DFT results

- C3Si5 in #160: DFT (LDA) electronic density of states near the Fermi level (within about 0.2 eV) 0.179 states/eV per atom
- Ru3P2 in P-3m1: MS0 electronic density of states near the Fermi level (within about 0.2 eV) 0.489 states/eV per atom
- Ti2W2CN3 in Pmm2: DFT-r2SCAN electronic density of states near the Fermi level (within about 0.2 eV) 0.256 states/eV per atom
- CoZn3 in I4/mmm: DFT-r2SCAN (remark: doubtful: a missing or small moment may come from starting with too little spin, or none) electronic density of states near the Fermi level (within about 0.2 eV) 0.535 states/eV per atom, mean Fermi speed 3.706 10⁵ m/s
- TaPdCu in P-6m2: DFT-HSE06 electronic density of states near the Fermi level (within about 0.2 eV) 0.566 states/eV per atom, mean Fermi speed 6.098 10⁵ m/s, isotropic shear modulus μ (Hill approximation) 63.49 GPa, modulus of elasticity (Hill average) 172.3 GPa, second-order elastic constant C11 311.9 GPa, second-order elastic constant C12 181.1 GPa
- Ba2Cu3S5 in #65: optB88-vdW electronic density of states near the Fermi level (within about 0.2 eV) 0.344 states/eV per atom
- CaPd2As2 in I4/mmm: DFT-r2SCAN electronic density of states near the Fermi level (within about 0.2 eV) 0.363 states/eV per atom
- Pt2CoAl3 in P4/mmm, +0.75% uniaxial strain along [110]: DFT-r2SCAN electronic density of states near the Fermi level (within about 0.2 eV) 0.519 states/eV per atom, strain energy 0.438 meV atom⁻¹, uniaxial normal stress (compression negative) 1.257 GPa
- Hf2Au3Li in #99: r2SCAN+D3(BJ) electronic density of states near the Fermi level (within about 0.2 eV) 0.486 states/eV per atom
- TaNbCr4 in #216: MS-B86bl electronic density of states near the Fermi level (within about 0.2 eV) 0.990 states/eV per atom
- Sc2TeSe in #187, +1.5% axial strain in the [0001] direction: DFT-HSE06 electronic density of states near the Fermi level (within about 0.2 eV) 0.506 states/eV per atom, mean Fermi speed 3.527 10⁵ m/s
- CoNiAl2 in #26: DFT-HSE06 (remark: doubtful: it relaxed to a cell whose proportions differ from the given one's by over 8%) electronic density of states near the Fermi level (within about 0.2 eV) 0.366 states/eV per atom
- BaZnNiGa in #160: DFT-r2SCAN electronic density of states near the Fermi level (within about 0.2 eV) 0.602 states/eV per atom, mean Fermi speed 4.314 10⁵ m/s, intraband plasma frequency ωp (isotropic average) 4.227 eV, ωp (basal plane) 4.937 eV, ωp ∥ c 2.203 eV, ⟨ρλ⟩ (orientational average) 16.41 10⁻¹⁶ Ω m²
- PdNiAgSn in #119, constrained to the PdNiCuSn lattice: revTPSS electronic density of states near the Fermi level (within about 0.2 eV) 0.433 states/eV per atom, mean Fermi speed 6.731 10⁵ m/s, highest spin moment of any atom 0.000 μB
- Hf2CN in #59: MS0 electronic density of states near the Fermi level (within about 0.2 eV) 0.182 states/eV per atom
- Ag2B in P63/mmc: r2SCAN+SOC electronic density of states near the Fermi level (within about 0.2 eV) 0.344 states/eV per atom